Calculated properties

Formula	Space group	Theory	Result
Sn2Cr3Mn3O16	Cm, no. 8	r2SCAN+U shifted to the HSE06 gap	n_∞ 2.35; high-frequency relative permittivity 5.52; index of refraction at 589 nm 2.59; static electronic birefringence 0.260; refractive-index anisotropy at 589 nm 0.355; optical absorption edge at 1 μm⁻¹ (direct transitions only) 2.18 eV
Ga4Cu8Y	I4/mmm, no. 139	DFT (r2SCAN)	number of 4p electrons per gallium atom in filled states 2.8; normalized first moment of the occupied Ga 4p projected density of states about E_F -3.99 eV